DFT results

r²SCAN gives tetragonal Ba1 Ga1 Mg2 Pt1 (space group P4/mmm) an electronic density of states at the Fermi level N(EF) of 0.27 per eV per atom.
r²SCAN gives monoclinic Co2 Pt1 (space group C2/m) an electronic density of states at the Fermi level N(EF) of 0.81 per eV per atom.
r²SCAN gives orthorhombic Ge1 Ni3 S1 (space group Pmc21) an electronic density of states at the Fermi level N(EF) of 0.49 per eV per atom.
r²SCAN predicts that LaMgIrSi2 (space group I-4m2) has an electronic density of states at the Fermi level N(EF) of 0.38 per eV per atom.